Ca2LaRuO6 [Pc], Na substituting for Ca (6-fold site), 1 in 8; DFT-HSE06 (remark: not the ground state; doubtful); calculated max. energy gap near EF 1.020 eV